ordered Cd0.125Hg0.125Zn0.75Te0.375Se0.625 in Cm was studied in r²SCAN+D3(BJ) (remark: doubtful: it includes the strain energy of another functional's geometry), where its formation energy equals -0.59 eV per atom. Within r2SCAN, Ag2FeCuAs2O8 in P-4 is found to have a net magnetic moment of 0.36 μB per atom. Within HSEsol, a thin film exposing the (11-20) face of Sr2AsI (about 9 Å thick, orientation given in the ordered crystal's axes, with antimony in place of the outermost arsenic) is found to have a computed band gap of 1.60 eV. SnPtO4 in Cmmm was studied in BEEF-vdW, where its formation energy equals -1.05 eV per atom.